Simulation summary

Crystal  Case  Method  Remark  Result
gas-phase dissociative ionization e⁻ + MgCl(NEt2) → Mg(NEt2)⁺ (rearranged) + Cl + 2 e⁻  -  CCSD(T)//ωB97X-D3(BJ)  not checked against measurements  Eth (thermochemical, 0 K) 11.47 eV
bare Si(100), with buckled dimers (p(2×2))  one impact of a neutral 25 eV Br atom, incident along the normal, on a line that passes 1.79 Å from Si at the top and 0.84 Å from Si 1.4 Å below the top, slab at 0 K  r²SCAN molecular dynamics  one trajectory, not a mean  maximum depth d_max of Br below the topmost host atom (negative above it) 3.40 angstrom; closest-approach distance r_min of the projectile to any silicon atom 1.86 angstrom; maximum Si recoil energy in the slab 5.59 eV
baddeleyite-type hafnium(IV) oxide  C_O-Y_Hf associate, charge +2, at a 3-fold site of O, C1 symmetry, local vibrational mode: the highest of 2, mainly a stretch of O-C  r2SCAN  its lab check passed, but had no case like this  harmonic vibrational frequency shift on substituting ¹³C for the defect's ¹²C -25.5 cm^-1; harmonic isotopic shift on replacing ¹⁶O with ¹⁸O at a site 1.37 Å from the defect's C -20.3 cm^-1
amorphous indium gallium zinc oxide with an atomic ratio of In:Ga:Zn = 5:1:6  O atom (bonded to 2 In and 2 Zn; 3.39 Å from the defect) at interstitial H (charge -1; as a hydroxyl; nearest metals Zn at 2.4 Å, Zn at 2.4 Å, Zn at 2.4 Å, Ga at 2.6 Å and In at 2.7 Å)  LAK on r²SCAN geometries  such values missed their lab check; a learned potential made the glass; it may ionize in a larger cell; metals trap two of the electrons, and in HSE06 such forms are almost never as stable as charge +1; includes a lasting rearrangement of the glass  oxygen-17 quadrupolar coupling C_Q -2.17 MHz
an As vacancy with added 2 H near the interface of Al2O3 on As-terminated GaAs(001)  0.7 Å into the GaAs from interface 1, the upper As-terminated (001) face of GaAs against Al2O3  HISS  one site in one model; includes a wider rearrangement of the stack; the defect moves or rebonds away from this site; not checked against measurements  binding energy against dissociation into 2 free H atoms (positive = bound), with charge -1 conserved 5.68 eV; energy released on binding 2 free H atoms, EF at mid-gap of GaAs 5.68 eV; binding energy w.r.t. 2 gas-phase H atoms (positive when bound), Fermi level at the conduction band edge of GaAs 5.68 eV
O solute at the Σ9 (221)[1-10] STGB in bcc W  interstitial solute, areal density 1.11 nm⁻²  r2SCAN  -  d_min(O-W) 2.04 angstrom; Bader charge of the O solute -1.28 e; solute-induced expansion normal to the boundary (relative to the clean boundary) 0.08 angstrom
α-cristobalite SiO2(101) with 4.9 single silanols per nm²  reaction Mg-O-H* + SiMe3(NMe2) → Mg-O-SiMe3* + HNMe2 (next cycle's ligand exchange; following O-H* + MgCp2 → O-Mg(C5H5)* + CpH and then O-Mg(C5H5)* + H2O → O-Mg(OH)* + CpH; the grafted Mg is bonded to two O and one OH of the surface), 1.63 nm² cell  r²SCAN+rVV10  the reference surface relaxed to a lower form; the saddle covers only part of the step; the starting fragment isn't quite the equation's  outward dipole change Δμ per cell (TS − initial surface) 0.07 e Å
amorphous GaZnO_x (Ga/Zn = 5/1)  O atom (bonded to 3 Ga; 3.10 Å from the defect) at an O vacancy holding two H (charge +2; as one H on metal and a hydroxyl; the missing O was bonded to 3 Ga; nearest metals Ga at 1.6 Å, Ga at 2.6 Å, Ga at 3.0 Å, Ga at 3.3 Å and Ga at 3.3 Å)  LAK on r²SCAN geometries  such values missed their lab check; a learned potential made the glass  oxygen-17 quadrupolar coupling C_Q 5.58 MHz